Calculated properties

Calculations on trigonal HfTiVN3 in P3m1 (biaxial ε∥ = -0.8%, (0001) plane) with PET-OMat-S (machine-learned potential) yield a lowest optical phonon frequency at Γ (imaginary shown as negative) of 121.7 1/cm.

With r²SCAN+D3(BJ)-ATM, we obtain for tetragonal NaAg4I5 in I4/mmm an ε∞ (isotropic average) of 5.665, a mean long-wavelength refractive index of 2.380 and a Δn (ne − no) of -0.020.

Calculations on Sn5C3Ge2 in I-4m2 with PET-OMat-S (machine-learned potential) yield a lowest optical phonon frequency at Γ (imaginary shown as negative) of 44.69 1/cm.

Calculations on hexagonal TaPdCu in P-6m2 with MACE-MPA-0 (machine-learned potential) yield an elastic constant C44 of 34.96 GPa, a VRH Poisson's ratio of 0.351, a longitudinal wave speed cL in a polycrystal of 4.615 km/s, a shear sound speed (polycrystalline) of 2.209 km/s and an elastic Debye temperature θD of 299.6 K.

In experiments on ZnO (hexagonal), the band gap is 3.3 eV (4 K, direct). With QSGW, we obtain for trigonal ZnO (zinc oxide) in P3m1 a theoretical energy band gap of 3.84 eV.

With SevenNet-l3i5 (machine-learned potential), we obtain for monoclinic ordered Cu2HgSi0.5Ge0.5S4 in Pm a lowest optical phonon frequency at Γ (imaginary shown as negative) of 35.10 1/cm.

Calculations on trigonal TaTiC in P31m with r²SCAN yield a density of 9.958 g/cc, an avg. NN distance rNN of 2.142 angstrom, a unit-cell parameter a of 5.326 angstrom, a lattice parameter c of 4.905 angstrom and an average distance from the Ti site to its 3 nearest neighbors of 2.132 angstrom.

Calculations on monoclinic Sr2H4SeS3 in Cm with r²SCAN+D3(BJ) (remark: without LO-TO splitting) yield a top zone-centre optical mode of 2685 1/cm.

Calculations on monoclinic In3BiPt in Cm with HSE06 (remark: doubtful: the cell and its end members may not have kept one structure) yield a mixing energy relative to In3Bi2 and In3Pt2 in the P-3m1 structure of 25.35 meV per atom.

With r²SCAN, we obtain for orthorhombic IrWO5 in Amm2 a V/N of 13.0 Å³ per atom.

Calculations on monoclinic ordered Y2NBr0.5Cl2.5 in Cm with HSE06 yield a formation enthalpy of -2.29 eV/atom.

Calculations on Mg3HgTe4 in P-43m with LDA yield a formation enthalpy of -0.66 eV/atom.

Calculations on tetragonal Ca2NF (calcium nitride fluoride) in I4_1/amd with r²SCAN yield a V/N of 15.3 Å³ per atom.

Calculations on orthorhombic Hf2Zr2CN3 in Pmmm with PBEsol yield an elastic Debye temperature θD of 596.4 K.

With HSE06, we obtain for Ba2Ga in I4/mcm an elastic constant C33 of 37.08 GPa, an elastic constant C44 of 7.83 GPa, a VRH Poisson's ratio of 0.268, a longitudinal wave speed cL in a polycrystal of 2.641 km/s, a shear sound speed (polycrystalline) of 1.487 km/s and an elastic Debye temperature θD of 138.7 K.

With PBEsol, we obtain for LuBiO2 in R-3m a D(E) averaged from about 0.4 eV below to about 0.4 eV above EF of 0.174 states/eV per atom.